Task: estimate the LDA result for a (010)-oriented surface of BaSn₅Te₆ [C2/m] (slab thickness = 20.4 Å).
Answer: electron affinity (EA) 4.64 eV

Q: What does MS-B86bl give for a (010)-oriented film of Cs₂Se (ca. 10 Å thick)?
A: The electron affinity (EA) is 0.74 eV.

Q: What does vdW-DF give for a 2D sheet of OPb [Pnma] (layer number N = 1)?
A: The electron affinity (EA) is 2.12 eV.

Q: What does vdW-DF2 give for a (100)-oriented surface of Cu₂GeSSe₂ [Cmc2₁] (slab thickness = 11.5 Å)?
A: The electron affinity (EA) is 4.72 eV.

Task: estimate the r²SCAN result for a (112̄0)-oriented surface of Hf₃N₄ [R3̄m] (slab thickness = 8.5 Å).
Answer: electron affinity (EA) 2.27 eV

Task: estimate the GGA-PBEsol result for a (100)-oriented surface of Na₂RbSe₄Ta [I4̄2m] (slab thickness = 7.5 Å).
Answer: electron affinity (EA) 3.63 eV

Task: estimate the LDA result for a (112̄0)-oriented surface of As₂Ga₂In₃Sb₃ [R3m] (slab thickness = 4.4 Å).
Answer: electron affinity (EA) 3.91 eV

Task: estimate the HISS result for a (001)-oriented surface of scheelite-type O₄ScV [I4₁/a] (slab thickness = 7.9 Å).
Answer: electron affinity (EA) 4.84 eV

Q: What does HISS give for the (110) surface of CsPSSe2 [Immm] (5.7 Å film)?
A: The electron affinity (EA) is 2.79 eV.

Task: estimate the GAM result for the (110) surface of Cd2ZnSe3 [Cmc21] (4.1 Å film).
Answer: electron affinity (EA) 3.61 eV

Q: What does r²SCAN give for a (100)-oriented surface of Ca₄S₅Sr [C2/m] (slab thickness = 17.5 Å)?
A: The electron affinity (EA) is 2.74 eV.

Q: What does HSE give for a (101)-oriented surface of BiNbO₄ [I4₁/a] (slab thickness = 9.6 Å)?
A: The electron affinity (EA) is 2.33 eV.

Q: What does GGA-PBEsol give for a (0001)-oriented surface of Bi₂S₃ [R3̄c] (slab thickness = 6.2 Å)?
A: The electron affinity (EA) is 3.76 eV.

Task: estimate the GGA-PBEsol result for the (11-20) surface of YTlSeTe [P-6m2] (10.5 Å film).
Answer: electron affinity (EA) 3.17 eV

Q: What does HSE give for a (112̄0)-oriented surface of I₆MnSbTl [P312] (slab thickness = 11.3 Å)?
A: The electron affinity (EA) is 3.83 eV.

Q: What does HSE give for a (010)-oriented surface of Cd₂HgSSe₂ [Cmc2₁] (slab thickness = 11.0 Å)?
A: The electron affinity (EA) is 4.44 eV.

Q: What does r²SCAN give for a (110)-oriented surface of Cd₂OTe [I4̄2d] (slab thickness = 8.2 Å)?
A: The electron affinity (EA) is 4.46 eV.

Task: estimate the HSE result for a (010)-oriented surface of F₆Ge₂Pb [C2/m] (slab thickness = 6.9 Å) (remark: doubtful: the cells may differ in a second way, such as a distortion that only some of them made, so their differences needn't come from the stated change).
Answer: electron affinity (EA) 1.96 eV

Q: What does GGA-PBEsol give for a (010)-oriented surface of Cs₂Se₄SrZn₂ [C2/m] (slab thickness = 4.2 Å)?
A: The electron affinity (EA) is 2.43 eV.

Task: estimate the HISS result for a (100)-oriented surface of AlGa₂NP₂ [I4̄m2] (slab thickness = 3.6 Å).
Answer: electron affinity (EA) 3.52 eV

Task: estimate the HSEsol result for a 2D sheet of Cl₂MnO₂Sn₂ [C2/m] (thickness of 2 layers) (remark: not the ground state).
Answer: electron affinity (EA) 3.38 eV

Task: estimate the HSE result for a sheet of In4Se3S (remark: doubtful).
Answer: electron affinity (EA) 4.22 eV

Q: What does r²SCAN give for a (100)-oriented film of InSeTl (roughly 11 angstroms thick, using the ordered phase's crystallographic axes)?
A: The electron affinity (EA) is 3.56 eV.

Task: estimate the GGA-PBEsol result for a (112̄0)-oriented surface of AlAs₂In₃Sb₂ [P3m1] (slab thickness = 8.8 Å).
Answer: electron affinity (EA) 3.83 eV